Formula; Symmetry; System; Functional; Remark; Result
Hf6CN5; C2/m; -2.4% uniaxial strain along [010], other dimensions held; DFT-PBEsol; -; "density of states within about 0.4 eV of the Fermi energy 0.255 states/eV per atom; uniaxial stress σ (positive in tension) -13.43 GPa"
monoclinic Co2Pt3Pd2; C2/m; no spin; DFT (r2SCAN); -; density of states within about 0.4 eV of the Fermi energy 1.861 states/eV per atom
Cr2CN; Pmmn; -; TPSS; -; density of states within about 0.4 eV of the Fermi energy 0.521 states/eV per atom
C14 Laves phase TiCr2; -; -2% biaxial strain in the (0001) plane; HISS; -; "density of states within about 0.4 eV of the Fermi energy 0.412 states/eV per atom; strain energy 11.95 meV per atom; mean in-plane normal stress in the tension-positive convention -7.393 GPa"
Ni2In-type Mn2Sn; -; no spin; DFT (r2SCAN); -; "density of states within about 0.4 eV of the Fermi energy 2.144 states/eV per atom; ΔE vs. FM start 1353 meV per Mn atom"
monoclinic AgIrPt4Al8; P2/m; -; rev-vdW-DF2; -; density of states within about 0.4 eV of the Fermi energy 0.269 states/eV per atom
orthorhombic Pt3Rh2Al; Cmmm; on the lattice of Pt3Cu2Al; hybrid DFT (HSE06); -; density of states within about 0.4 eV of the Fermi energy 0.798 states/eV per atom
trigonal PtGe4; P3_121; -; hybrid DFT (HSE06); -; density of states within about 0.4 eV of the Fermi energy 0.190 states/eV per atom
tetragonal MnIrPt6; I4/mmm; -; r²SCAN+rVV10; -; "density of states within about 0.4 eV of the Fermi energy 0.983 states/eV per atom; largest local spin magnetic moment μ_spin 4.271 μB"
orthorhombic ordered Hf2Fe2CuRhAl0.5In1.5; Fmm2; -; DFT-PBEsol; -; "density of states within about 0.4 eV of the Fermi energy 0.639 states/eV per atom; largest local spin magnetic moment μ_spin 1.093 μB"
tetragonal SrMg2Ir4Si4; I-42m; -3% uniaxial strain along [100]; mTASK; -; density of states within about 0.4 eV of the Fermi energy 0.340 states/eV per atom
La4PdPt3Si4; C2; -1% biaxial strain in the (001) plane; DFT (r2SCAN); -; "density of states within about 0.4 eV of the Fermi energy 0.609 states/eV per atom; strain energy 2.580 meV per atom; mean in-plane normal stress in the tension-positive convention -1.759 GPa"
rhombohedral Hf6Zn7; R-3m; -; BLYP; -; density of states within about 0.4 eV of the Fermi energy 0.857 states/eV per atom
tetragonal TiVO4; I4_1md; +2% uniaxial strain along [100], other dimensions held; AM05; -; "density of states within about 0.4 eV of the Fermi energy 0.333 states/eV per atom; spin polarisation near the Fermi level 81.53 %; largest local spin magnetic moment μ_spin 1.040 μB"
trigonal Ba6NiAu; P-31c; -; vdW-DF2; -; density of states within about 0.4 eV of the Fermi energy 0.716 states/eV per atom
ScNi2Si3; I4/mmm; -; hybrid DFT (HSE06); -; density of states within about 0.4 eV of the Fermi energy 0.324 states/eV per atom
orthorhombic SrMnNiGe2; F222; F222 order; SOGGA; -; "density of states within about 0.4 eV of the Fermi energy 0.721 states/eV per atom; spin polarisation near the Fermi level -7.45 %; largest local spin magnetic moment μ_spin 3.282 μB"
CaPd4O8; R-3m; +3% biaxial strain in the (0001) plane, other dimensions held; DFT (LDA); doubtful: the average over energy may be far from the value at the Fermi level itself, and can even change the other way; density of states within about 0.4 eV of the Fermi energy 0.712 states/eV per atom
monoclinic Cd4Cu2S5O; C2/m; -; DFT (r2SCAN); -; density of states within about 0.4 eV of the Fermi energy 0.176 states/eV per atom
orthorhombic NTe; Cmcm; started as P21/c; SCAN+rVV10; -; "density of states within about 0.4 eV of the Fermi energy 0.212 states/eV per atom; relative total energy (Cmcm phase taken as zero) -0.93 meV per atom"
AuGeSb; P213; -; BEEF-vdW; -; density of states within about 0.4 eV of the Fermi energy 0.464 states/eV per atom
rhombohedral W2MoSi5C8; R3m; -; BEEF-vdW; -; density of states within about 0.4 eV of the Fermi energy 0.342 states/eV per atom
orthorhombic NbMoSe4; Pmmn; -; rVV10; -; "density of states within about 0.4 eV of the Fermi energy 0.601 states/eV per atom; polycrystalline shear modulus in the Voigt-Reuss-Hill approximation 24.71 GPa; Young's modulus E in the Hill approximation 63.26 GPa; VRH Poisson's ratio 0.280"
trigonal HfSnTe4; P-3m1; at 8 GPa; HSE12; -; density of states within about 0.4 eV of the Fermi energy 0.230 states/eV per atom
orthorhombic HfZr6In; Amm2; -; DFT (r2SCAN); -; density of states within about 0.4 eV of the Fermi energy 1.156 states/eV per atom
Y6P3As2Bi; C2/m; -; DFT-PBEsol; -; density of states within about 0.4 eV of the Fermi energy 0.155 states/eV per atom
Cu4Al; P213; +1% biaxial strain in the (001) plane; DFT (r2SCAN); doubtful; "density of states within about 0.4 eV of the Fermi energy 0.286 states/eV per atom; strain energy 1.229 meV per atom"
cubic AsS2; Pa-3; -; r²SCAN+D3(BJ); -; "density of states within about 0.4 eV of the Fermi energy 0.659 states/eV per atom; relative total energy (C2/m phase taken as zero) 311.1 meV per atom"
monoclinic HfZr2PdNi3Sb4; Pm; -; BEEF-vdW; -; density of states within about 0.4 eV of the Fermi energy 0.495 states/eV per atom
Cu5Au5Sn2; P2; -; HSEsol; -; density of states within about 0.4 eV of the Fermi energy 0.228 states/eV per atom
rhombohedral Lu4Sb2BiAs; R3m; R3m order with 20% unlike pairs; DFT-PBEsol; -; "density of states within about 0.4 eV of the Fermi energy 0.182 states/eV per atom; E − E(R-3m order, 40% unlike pairs) 0.650 meV per atom"
monoclinic SnMo3SSe7; Pm; on the lattice of VMo3SSe7; DFT (LDA); -; density of states within about 0.4 eV of the Fermi energy 0.211 states/eV per atom